{"formula": "amorphous SiO2 film surface with an areal OH density of 4.1/nm²", "case": "reaction [C8H18O3P]* + Ru(tmm)(CO)3 → [C8H18O3P]Ru(tmm)(CO)2* + CO (Ru(tmm)(CO)3 = tricarbonyl(trimethylenemethane)ruthenium) at a full inhibitor layer of octylphosphonic acid (bound by OctPO3H2 + OH* → PC8H18O3* + H2O; 4.1 per nm²), less one molecule per cell,, in-plane cell area 1.45 nm², pressure of the gas 10 Pa", "xc": "transition-state theory on HSE06-D3(BJ)//r²SCAN+rVV10", "remark": "not checked against measurements; an unconfirmed saddle; one patch of a glass that a learned potential made; the reference layer relaxed to a lower form; the slab has a lower form; with estimated vibrations", "activation energy for reaction out of the adsorbed state from the Arrhenius equation at 250 °C [eV]": 2.22, "log10 of the forward rate constant from the adsorbed state (s⁻¹) at 250 °C": -9.5, "log10(k_rev/s⁻¹) at 250 °C": 10.5, "log10 of the probability of reaction per gas-surface collision at 250 °C": -22.9}
{"formula": "amorphous HfO2 film surface with an areal OH density of 6.7/nm²", "case": "reaction O-H* + ZrCl4 → O-ZrCl3* + HCl at a full inhibitor layer of aniline (bound by aniline + OH* → C6H6N* + H2O; 4.2 per nm²), less one molecule per cell,, in-plane cell area 1.19 nm²", "xc": "ωB97M-V//r²SCAN+rVV10", "remark": "not checked against measurements; one patch of a glass that a learned potential made", "transition-state energy referenced to the reactants at infinite separation [eV]": -0.79, "activation energy from the adsorbed state [eV]": 1.30, "ΔE‡ shift of the TS level by the inhibitor (inhibited − uninhibited, best site on each) [eV]": 0.87, "E(adsorbed products) − E(separated reactants) [eV]": -1.00, "reaction energy between isolated reactants and isolated products [eV]": -1.26}
{"formula": "bare Ru(0001)", "case": "tricarbonyl(trimethylenemethane)ruthenium adsorbed on a full inhibitor layer of (3-aminopropyl)triethoxysilane (bound by APTES → SiC9H22NO3* + ½ H2; 1.3 per nm²), 1.57 nm² cell", "xc": "rev-vdW-DF2//r²SCAN+rVV10", "remark": "not checked against measurements; it binds more strongly between the inhibitors", "non-dissociative adsorption energy (negative if bound) [eV]": -0.48}
{"formula": "bare TiN(100) slab", "case": "Mo(CO)6 adsorbed on a full inhibitor layer of 1-octanethiol (bound by OctSH → C8H17S* + ½ H2; 5.6 per nm²), less one molecule per cell,, in-plane cell area 1.78 nm², pressure of the gas 10 Pa", "xc": "transition-state theory on optB88-vdW//r²SCAN+rVV10", "remark": "not checked against measurements; its electronic state is in doubt; the reference layer relaxed to a lower form; with estimated vibrations", "log₁₀ of the equilibrium fractional surface coverage of the undissociated molecule at 250 °C, reactions excluded": -7.1}
{"formula": "amorphous Al2O3 with 7.2 OH per nm²", "case": "tris(acetylacetonato)ruthenium adsorbed, 2.22 nm² cell, gas at 10 Pa", "xc": "transition-state theory on rev-vdW-DF2//r²SCAN+rVV10", "remark": "not checked against measurements; a lower, reacted state exists; one patch of a glass that a learned potential made; the slab has a lower form", "log₁₀ of the equilibrium fractional surface coverage of the undissociated molecule at 250 °C, reactions excluded": -4.9}
{"formula": "clean W(110)", "case": "trimethylaluminium adsorbed on a full inhibitor layer of butanethiol (bound by BuSH → C4H9S* + ½ H2; 6.1 per nm²), less one molecule per cell,, in-plane cell area 1.48 nm²", "xc": "transition-state theory on r²SCAN+rVV10", "remark": "not checked against measurements; the reference layer relaxed to a lower form; with estimated vibrations", "kB T² d ln k_des/dT for molecular desorption at 250 °C [eV]": 0.32, "log10 of the desorption prefactor of the molecularly adsorbed species in s⁻¹ at 250 °C": 15.9, "log10(k_des/s⁻¹) for molecular desorption at 150 °C": 12.0, "log10(k_des/s⁻¹) for molecular desorption at 250 °C": 12.8}
{"formula": "clean Cu(111)", "case": "reaction CoCp(CO)2 → Co(C5H5)(CO)* + CO* (CoCp(CO)2 = dicarbonyl(cyclopentadienyl)cobalt) at a full inhibitor layer of aniline (bound by aniline → C6H6N* + ½ H2; 5.4 per nm²), in-plane cell area 1.48 nm², pressure of the gas 10 Pa", "xc": "transition-state theory on rev-vdW-DF2//r²SCAN+rVV10", "remark": "not checked against measurements; a surface atom is drawn up, over an unknown barrier; from a constrained structure, not a true saddle; with estimated vibrations", "log10 of the forward rate constant from the adsorbed state (s⁻¹) at 250 °C": -18.0}
{"formula": "clean Mo(110)", "case": "bis(cyclopentadienyl)cobalt adsorbed, in-plane cell area 1.12 nm², pressure of the gas 10 Pa", "xc": "transition-state theory on optB88-vdW//r²SCAN+rVV10", "remark": "not checked against measurements; crowded by its periodic images; the adsorbed molecule has a nearly broken bond", "log₁₀ of the equilibrium fractional surface coverage of the undissociated molecule at 250 °C, reactions excluded": 0.0}
{"formula": "uncovered cubic TaN(100) in a distorted form", "case": "bis(acetylacetonato)dioxomolybdenum adsorbed, in-plane cell area 1.54 nm²", "xc": "r²SCAN+rVV10", "remark": "a structure isn't fully relaxed; crowded by its periodic images; the adsorbed molecule has a nearly broken bond; the ideal slab's distortion is peculiar to this cell", "closest O···Ta contact, O of the molecule to Ta of the surface [angstrom]": 1.82, "closest Mo···N contact, Mo of the molecule to N of the surface [angstrom]": 2.15, "closest C···Ta contact, C of the molecule to Ta of the surface [angstrom]": 2.34, "largest Mo-O bond stretch on adsorption [%]": 111, "total Bader charge of the adsorbed molecule [e]": -2.90}